r2SCAN+rVV10 gives a surface Zn atom (bonded to 3 O, and to Cl of the adsorbate; 1.3 Å below the adsorbate-free surface's top heavy atom; one of 2 alike) beside reacted TaCl5 (split into Cl4Ta (on O and Zn) and Cl (on Zn)) on hydroxylated (0001) surface of wurtzite ZnO with 5.6 bridging OH groups per nm² (surface coverage 0.92 nm⁻²) (remark: the slab has an unscreened polarization field; other products may be lower) a minimum Zn–O bond length of 1.95 Å, a longest Zn–O bond length of 1.98 Å and a surface–adsorbate Zn–Cl bond length of 2.32 Å.